Calculated properties

compound & theory & remark & nearest-neighbor Ru distance at the lowest-energy site [Å] & Δz from the clean surface's topmost atom, at the most stable binding site [Å] & atoms-in-molecules (AIM) charge at the lowest-energy site [e] & Hirshfeld spin moment (absolute value) of the adsorbed atom at its global-minimum adsorption site [μB] \\
\hline
isolated Cu atom adsorbed on Ir(111) covered by two pseudomorphic Ru overlayers & r²SCAN+rVV10 & the program warned about an electronic state; the added element's arrangement is assumed & 2.49 & 1.89 & 0.05 & 0.00 \\